We ran r²SCAN on monoclinic Al3Ag8Sr3 [#12] and found that its colour parameter L* is 84, its a* is 0.00, its CIELAB b* is 3 and its chroma C* is 3. We ran r²SCAN on Sc2Mg2Ti [I4/mmm] and found that its colour parameter L* is 83, its a* is -2, its CIELAB b* is 7 and its chroma C* is 8. When Ca8IrSn2 [C2/m] is calculated with r²SCAN, the colour parameter L* is 75, the a* is -1, the CIELAB b* is -2 and the chroma C* is 2. We ran r²SCAN on orthorhombic PdRhCa [#74] and found that its colour parameter L* is 83, its a* is 3, its CIELAB b* is 4 and its chroma C* is 5.